First-principles data

Crystal	Symmetry	System	Theory	Result
NbC	No. 225	O at a vacancy trap on the Nb sublattice, 5 Nb neighboring O, with off-lattice displacement of host C	DFT-r2SCAN	vibrational energy ħω of O in the fixed host (lowest of three modes) 38 meV; vibrational energy ħω of O in the fixed host (middle of three modes) 38 meV; vibrational energy ħω of O in the fixed host (highest of three modes) 49 meV
NiSi	No. 62	oxygen hopping between interstitial positions, top of the minimum-energy path for diffusion along [010], 2 Si and 2 Ni in the coordination shell of O	DFT-r2SCAN	vibrational energy ħω of O in the fixed host (lower of two modes across the path) 24 meV; vibrational energy ħω of O in the fixed host (higher of two modes across the path) 100 meV
MoN	No. 62	interstitial oxygen atom (O_i), lowest-energy site, O kicks out N and occupies its site, O coordinated by 6 Mo and 4 N, host N displaced off-lattice	DFT-r2SCAN	vibrational energy ħω of O in the fixed host (lowest of three modes) 37 meV; vibrational energy ħω of O in the fixed host (middle of three modes) 46 meV; vibrational energy ħω of O in the fixed host (highest of three modes) 53 meV